First-principles data

1. rutile TiO2 [P4_2/mnm], H_i–Al_Ti pair, charge +1, spin 1/2, about C1 symmetry, nucleus: H with 1 O at 0.98 Å, part of the defect, 2.89 Å from the atom with the most spin: HSE06 smallest-magnitude principal value of the ¹H hyperfine tensor -2.42 MHz, middle principal ¹H HFC value by magnitude -2.48 MHz, ¹H A-tensor principal component of greatest magnitude 5.61 MHz
2. HfZrO4 [Pc], Ta on Hf's site next to interstitial H, polar orthorhombic phase, Hf and Zr in alternate (001) planes, charge +1, spin 1/2, about C1 symmetry, nucleus: H with 1 O at 0.98 Å, 1 Zr at 2.42 Å and 1 Hf at 2.44 Å, part of the defect, 2.74 Å from the atom with the most spin: HSE06 (remark: this charge is never the stable one) smallest-magnitude principal value of the ¹H hyperfine tensor -2.26 MHz, middle principal ¹H HFC value by magnitude -2.46 MHz, ¹H A-tensor principal component of greatest magnitude 12.0 MHz
3. zircon-type HfSiO4, H_i–Al_Si pair, charge +1, spin 1/2, about C1 symmetry, nucleus: H with 1 O at 0.98 Å and 1 Hf at 2.51 Å, part of the defect, 2.52 Å from the atom with the most spin: HSE06 smallest-magnitude principal value of the ¹H hyperfine tensor -1.79 MHz, middle principal ¹H HFC value by magnitude -4.84 MHz, ¹H A-tensor principal component of greatest magnitude 8.04 MHz